Simulation summary

Crystal; Symmetry; System; Theory; Result; measured
Sn3SbAs; No. 160; -; r2SCAN+rVV10; net moment 0.00 μB per atom; -
Co3Cu5; R-3m; -; GGA-PBEsol; "density 9.37 g/cm³; energy above competing phases 112 meV/atom; states at Fermi level 0.80 per eV per atom"; -
Ta4B3; No. 220; -; r²SCAN; volume 12.6 Å³ per atom; -
FeScGeSe5; P21/m; -; r2SCAN+rVV10; energy of formation -0.80 eV per atom; -
PdGe (palladium monogermanide); No. 198; -; r²SCAN; net moment 0.00 μB per atom; -
Hg2XeF6; No. 64; -; derived from DFT (r2SCAN); band gap of the r2SCAN run from which G0W0 starts 1.23 eV; -
As2Se3 (diarsenic triselenide); No. 12; -; HSE; theoretical least direct gap 1.14 eV; As2Se3 (phase not stated): smallest direct gap 2.0 eV (single crystal, 300 K, optical absorption)
CuCoInO4; Imma; -; r2SCAN+U; volume 11.4 Å³ per atom; -
Cd2ZnBiSb; R3m; -; r2SCAN+D4; volume 30.3 Å³ per atom; -
GaMnCuO3; No. 156; -; r2SCAN+U; "shear modulus 44 GPa; Young's modulus 121 GPa"; -
AgBi3; Pm; -; r2SCAN+rVV10; volume 30.9 Å³ per atom; -
Mn6Nb6Si4BAs; No. 189; -; r²SCAN; net moment 0.00 μB per atom; -
SnSc3; No. 194; -; r²SCAN; "density 4.62 g/cm³; energy above competing phases -8 meV/atom; cohesive energy 4.33 eV/atom; states at Fermi level 0.48 per eV per atom"; -
SnNi4As3; No. 63; -; r²SCAN; "shear modulus 55.3 GPa; Young's modulus 147 GPa"; -
FePO4 (ferric orthophosphate); No. 2; -; r2SCAN+U; energy of formation -2.20 eV per atom; FePO4 (phase not stated): formation enthalpy -299.6 kcal/mol (298 K)
CoMoP4; No. 4; spin-restricted; r2SCAN+rVV10; theoretical band gap 0.00 eV; -